| compound | case | theory | remark | result |
|---|---|---|---|---|
| α-cristobalite SiO2(101) surface with 4.9 single silanol groups per nm² | C atom (in C3H8Si; bonded to 2 H and Si) of the adsorbed product of the step O-SiMe3* + H → O-SiMe2(CH2)* + H2 (earlier: SiMe3(NMe2) binds at O-H and loses NMe2 as HNMe2), coverage 0.61 per nm² | PBEsol ΔSCF on r2SCAN+rVV10 geometries | its lab check passed, but had no case like this; the product may have lower forms; less sure, as electrons probably drifted into a level that the hole pulls down; about the mean of a spin-split line | binding energy E_b of the carbon 1s level with respect to the vacuum level of the surface without adsorbates (calibrated to one measured line) 290.46 eV |
| adsorbate-free Mo (110) facet | C atom (bonded to 3 H and C) of intact adsorbed EtCOOH, coverage 0.89 per nm² | PBEsol ΔSCF on r2SCAN+rVV10 geometries | its lab check passed, but had no case like this | binding energy of the C 1s photoemission line (zero at the Fermi level, calibrated using one measured line) 284.67 eV |